{"formula": "AlSc2Y3N6", "sg": "P4/mmm", "xc": "DFT (r2SCAN)", "formation energy [eV/atom]": -1.73}
{"formula": "W2ZrS6", "sg": "C2/m", "xc": "optB88-vdW", "formation energy [eV/atom]": -1.15}